| crystal | space group | case | functional | remark | result |
|---|---|---|---|---|---|
| rhombohedral Bi | R-3m | - | WC | doubtful | DOS within ~0.2 eV of EF 0.049 states/eV per atom |
| pyrite-type PdSe2 | - | (100) slab, film 6.2 angstroms in thickness | LDA | - | DOS within ~0.2 eV of EF 0.246 states/eV per atom |
| HfZr2N3 | Immm, #71 | (001) slab, film 9.6 angstroms in thickness | vdW-DF-cx | - | DOS within ~0.2 eV of EF 0.346 states/eV per atom |
| Hf3CN2 | P-3m1, #164 | (10-10) slab, film 11.2 angstroms in thickness | PBE | - | DOS within ~0.2 eV of EF 0.258 states/eV per atom |
| Heusler Co2FeSi | - | (110) slab, film 3.9 angstroms in thickness | r2SCAN | - | DOS within ~0.2 eV of EF 0.746 states/eV per atom; degree of spin polarisation around EF -37.38 %; largest local spin magnetic moment μ_spin 3.111 Bohr magnetons |
| rutile-type RuO2 | - | (001) slab, film 7.7 angstroms in thickness | vdW-DF-C09 | - | DOS within ~0.2 eV of EF 0.480 states/eV per atom |
| D023 ZrAl3 | - | (100) slab, film 10.0 angstroms in thickness | r2SCAN | - | DOS within ~0.2 eV of EF 0.370 states/eV per atom |
| ReSSe | P-3m1 | - | LDA | - | DOS within ~0.2 eV of EF 0.629 states/eV per atom |
| Cr3B4 | Immm, #71 | (100) slab, film 5.8 angstroms in thickness | PBE | doubtful | DOS within ~0.2 eV of EF 0.802 states/eV per atom |
| Fe3Si | Fm-3m, #225 | (110) slab, film 5.9 angstroms in thickness | LDA | - | DOS within ~0.2 eV of EF 1.028 states/eV per atom; degree of spin polarisation around EF -26.75 %; largest local spin magnetic moment μ_spin 2.461 Bohr magnetons |
| SrNiO2 | Cmcm, #63 | (001) slab, film 5.6 angstroms in thickness | PBEsol | - | DOS within ~0.2 eV of EF 0.638 states/eV per atom; degree of spin polarisation around EF -99.16 %; largest local spin magnetic moment μ_spin 0.690 Bohr magnetons |
| RhPb2 | I4/mcm | (101) surface, 4.4 Å film | r2SCAN | - | DOS within ~0.2 eV of EF 0.745 states/eV per atom |
| Nb2CN | P-3m1, #164 | (10-10) slab, film 10.4 angstroms in thickness | PBEsol | - | DOS within ~0.2 eV of EF 0.389 states/eV per atom |
| MnRuP2 | P2_1/m, #11 | (001) slab, film 18.0 angstroms in thickness | PBEsol | doubtful | DOS within ~0.2 eV of EF 0.767 states/eV per atom |
| AgIn | - | slab model of the (100) surface, film thickness ~7 Å, plane indexed on the ordered lattice, Al replacing the outermost In atoms | WC | doubtful | DOS within ~0.2 eV of EF 0.338 states/eV per atom |
| NiCrO4 | C2/m | sheet, 2 layers | PBE+D3(BJ) | - | DOS within ~0.2 eV of EF 0.442 states/eV per atom; degree of spin polarisation around EF 94.49 %; largest local spin magnetic moment μ_spin 1.871 Bohr magnetons |
| HfZrTaSe6 | Cm, #8 | atomically thin sheet, 2-layer | PBE+D3(BJ) | - | DOS within ~0.2 eV of EF 0.322 states/eV per atom |
| In | P63/mmc | - | r2SCAN+rVV10 | - | DOS within ~0.2 eV of EF 0.433 states/eV per atom |
| HfTiC2 | P4/mmm | - | PBEsol | - | DOS within ~0.2 eV of EF 0.150 states/eV per atom; polycrystalline shear modulus in the Voigt-Reuss-Hill approximation 185.8 GPa; Young's modulus E in the Hill approximation 448.6 GPa; C11 497.8 GPa; C12 159.6 GPa; C13 107.5 GPa |
| TaW | Cmmm, #65 | - | vdW-DF | - | DOS within ~0.2 eV of EF 0.735 states/eV per atom; average electron speed at the Fermi level 6.436 10⁵ m/s |
| NiCuAl | Cm, #8 | (010) slab, film 5.5 angstroms in thickness | AM05 | - | DOS within ~0.2 eV of EF 0.534 states/eV per atom |
| AuFeTe2 | P-3m1 | - | PW91 | doubtful | DOS within ~0.2 eV of EF 0.884 states/eV per atom; average electron speed at the Fermi level 2.719 10⁵ m/s |
| 2H-TaS2 | - | - | r2SCAN | - | DOS within ~0.2 eV of EF 0.714 states/eV per atom |
| WC-type TaC | P-6m2, #187 | (11-20) slab, film 10.6 angstroms in thickness | PBE | - | DOS within ~0.2 eV of EF 0.605 states/eV per atom |